First-principles data

Task: estimate the rev-vdW-DF2 result for TiCp(NH)Cl3 adsorbed on N/Ti-terminated TiN(100).
Answer: nearest-neighbor distance from adsorbate Ti to surface Ti 3.37 Å, closest Cl(ads)–Ti(surf) contact 2.49 Å, closest N(ads)–Ti(surf) contact 2.04 Å, maximum Ti-C bond length within the adsorbate 2.41 Å, r_max(C–C), adsorbate-internal bonds 1.42 Å and maximum Ti-Cl bond length within the adsorbate 2.60 Å

Q: What does rev-vdW-DF2 give for Ti(CH3CH(CH3)O)3 adsorbed on Si/Ti-terminated Ti5Si3(0001) (remark: the program warned about an electronic state)?
A: The nearest-neighbor distance from adsorbate Ti to surface Ti is 2.65 Å, the closest Ti(ads)–Si(surf) contact is 2.85 Å, the closest O(ads)–Ti(surf) contact is 2.06 Å, the intramolecular C–C bond length of the adsorbed species is 1.52 Å, the internal Ti-O bond length of the adsorbate is 1.99 Å and the internal C-O bond length of the adsorbate is 1.46 Å.

Q: What does rev-vdW-DF2 give for surface-bound TiF4 on aluminum-terminated Al3Ti(110)?
A: The nearest-neighbor distance from adsorbate Ti to surface Ti is 2.65 Å, the closest Ti(ads)–Al(surf) contact is 2.87 Å, the closest F(ads)–Al(surf) contact is 1.87 Å and the internal Ti-F bond length of the adsorbate is 2.00 Å.

Q: What does rev-vdW-DF2 give for a TiI2 adsorbate on γ-phase TiAl(110) with Al termination?
A: The nearest-neighbor distance from adsorbate Ti to surface Ti is 2.62 Å, the closest Ti(ads)–Al(surf) contact is 2.82 Å, the closest I(ads)–Al(surf) contact is 2.88 Å and the internal Ti-I bond length of the adsorbate is 2.71 Å.